DFT results

PBEsol (partly with r²SCAN force constants) + T-matrix predicts that interstitial Ti in wurtzite AlN [P63mc] (charge +2, 2 unpaired electrons) (remark: not checked against measurements; the defect's scattering is probably a little low; a charged defect's resonance can depend on the cell's size; leaves out scattering by the defect's spin or reorientation) has a lowest resonant phonon-scattering frequency (sharp or broad, from the scattering phase shifts) of 4.2 THz.
RPBE on rescaled r²SCAN geometries predicts that an isolated 1.7 nm thick (110) slab of purple plague (AuAl2) [Fm-3m, no. 225] (8 atomic layers, 300 K, current along [001]) (remark: not checked against measurements) has a ballistic conductance per width (Fermi level shifted by -0.2 eV) of 14.3 G₀/nm, a ballistic conductance per width (Fermi level shifted by -0.1 eV) of 14.5 G₀/nm, a ballistic conductance per width (Fermi level shifted by +0.1 eV) of 14.0 G₀/nm and a ballistic conductance per width (Fermi level shifted by +0.2 eV) of 13.2 G₀/nm.